When K2AsP2 (Fmmm) is calculated with r²SCAN+rVV10, the average Bader volume of K is 22.3 Å³, the average Bader volume of As is 35.7 Å³ and the average Bader volume of P is 32.3 Å³.
We ran r2SCAN meta-GGA on ScCu2Zn4 (I4/mmm, No. 139) and found that its formation energy from the elements is -0.24 eV atom⁻¹.
We ran r2SCAN meta-GGA on LaMg8Pd4 (I4/mmm, No. 139) and found that its absorption cross section per particle volume (C_abs/V) for a small sphere immersed in water, 400 to 700 nm is 26 μm²/μm³ and its absorption cross section per particle volume (C_abs/V) for a small sphere immersed in water, 700 to 1350 nm is 3.1 μm²/μm³.
When Sc2Ir5Sn (Pbam, No. 55) is calculated with r2SCAN meta-GGA, the imaginary dielectric function ε2 (interband only) at 0.5 eV is 58, the imaginary dielectric function ε2 (interband only) at 0.75 eV is 51, the imaginary dielectric function ε2 (interband only) at 1 eV is 40, the imaginary dielectric function ε2 (interband only) at 1.25 eV is 29, the imaginary dielectric function ε2 (interband only) at 1.5 eV is 28 and the imaginary dielectric function ε2 (interband only) at 2 eV is 27.
When Hf4RuRh3 (I4/mmm, No. 139) is calculated with r2SCAN meta-GGA, the imaginary dielectric function ε2 (interband only) at 3 eV is 11 and the imaginary dielectric function ε2 (interband only) at 5 eV is 14.
When Ir3Ga (I4/mmm, No. 139) is calculated with r2SCAN meta-GGA, the absorption cross section per particle volume (C_abs/V) for a small sphere immersed in water, 400 to 700 nm is 8.5 μm²/μm³ and the absorption cross section per particle volume (C_abs/V) for a small sphere immersed in water, 700 to 1350 nm is 2.7 μm²/μm³.
When AgPSe3 (C2/m, No. 12) is calculated with r²SCAN+rVV10, the main component Vzz of the EFG tensor at Ag is 9.47 ×10²¹ V/m², the electric field gradient asymmetry η at the silver nucleus is 0.14, the main component Vzz of the EFG tensor at P is -2.28 ×10²¹ V/m² and the electric field gradient asymmetry η at the phosphorus nucleus is 0.72.
When RbAsSeO6 (P312, No. 149) is calculated with r2SCAN meta-GGA, the me* in the ab plane is 0.55 mₑ and the electron effective mass along the c axis is 1.1 mₑ.
We ran r²SCAN+U on Ac2MgCoO6 (Fm-3m, No. 225) and found that its largest spin magnetic moment in an atom-centered sphere is 0.98 μB.
We ran r2SCAN meta-GGA on CuInAl4Se8 (C2) and found that its elastic constant C44 is 35.3 GPa, its elastic constant C55 is 16.3 GPa, its elastic constant C66 is 35.3 GPa, its elastic constant C15 is 1.0 GPa, its elastic constant C25 is -0.1 GPa and its elastic constant C35 is -1.0 GPa.
When FrLiSnF6 (P312, No. 149) is calculated with r2SCAN meta-GGA, the energy separation between the two highest valence bands is 0.13 eV.
When alpha-La2S3 is calculated with GW (G0W0 from r²SCAN), the computed energy band gap is 2.06 eV. As measured, La2S3 (phase not stated) has a band gap of 2.91 eV.